formula  symmetry  theory  result
WMo2C3  Cm  PET-MAD-S 1.6 (machine-learned potential)  volume per atom 10.4 Å³ per atom
tetragonal GaAl₂PAs₂  #119  PET-MAD-S 1.6 (machine-learned potential)  C44 54.78 GPa; isotropic Poisson ratio (VRH) 0.248; Vickers hardness (empirical model) 6.345 GPa; longitudinal sound velocity v_l (polycrystalline) 5.736 km s⁻¹; v_t (polycrystal) 3.319 km s⁻¹; elastic Debye temperature θ_D 390.9 K